DFT (PBEsol) predicts that the (110) facet of Ag2Cu3F8 in C2/m (10.2 Å film) has a maximum site-projected spin moment of 0.683 μB.
DFT (LDA) gives Sn4S5 in I4/m a mean density of states in a window of roughly ±0.2 eV centred on E_F of 0.415 states/eV per atom.
PBEsol0 predicts that Ag_Mg (4-fold site) in magnesium boron nitride (Mg3BN3) in P4/mmm (1 in 24) (remark: doubtful) has a theoretical largest E_g near the Fermi energy of 1.212 eV.
DFT (r2SCAN) gives Ag2AlF5 in Immm an average volume per atom of 13 Å3/atom.
DFT (r2SCAN) gives Ru2Co3Ni9Zn2 in Fmm2 a mean density of states in a window of roughly ±0.4 eV centred on E_F of 0.930 states/eV per atom, a spin polarization near the Fermi level of -22.90 % and a maximum site-projected spin moment of 1.813 μB.
rMS-RPBEl gives CrFe2Pd8 in C2/m (remark: not the ground state; doubtful: it includes the strain energy of another functional's geometry) a formation enthalpy of -0.1 eV per atom.
MACE-MPA-0 (machine-learned potential) gives a neutral Ti vacancy in TiGeO4 in Pmc21 (24-atom cell, from the pure elements) (remark: doubtful: it relaxed to a cell whose proportions differ from the given one's by over 8%) a defect formation enthalpy ΔH_f of 13.0 eV.
DFT (r2SCAN) predicts that A15 Nb3Ga has a volumetric mass density of 8.432 g/cm^3, an average nearest-neighbor distance ⟨d_NN⟩ of 2.655 Å, an a-axis lattice constant of 5.158 Å and an average nearest-neighbor distance around Nb (CN = 14) of 2.997 Å. Measurements on it find a = 5.165 Å (A15).
hybrid DFT (HSE06) gives the (110) facet of VCr3 in Cmcm (9.3 Å film) a theoretical band gap E_g of 0.0 eV.
DFT (PBEsol) predicts that the (010) facet of CuGeNO in Pmc21 (13.5 Å film) has an ionization potential of 5.7 eV.
DFT (PBEsol) predicts that Na2SnCl4 in Cmmm has a volumetric mass density of 2.744 g/cm^3, an average nearest-neighbor distance ⟨d_NN⟩ of 2.823 Å, an a-axis lattice constant of 7.926 Å, a b of 11.49 Å, a length of lattice vector c of 4.073 Å and an average nearest-neighbor distance around Cl (CN = 4) of 2.841 Å.
MACE-MPA-0 (machine-learned potential) gives O_B in SrRh2B2 in Fddd (1 in 12) a substitution energy of -0.5 eV.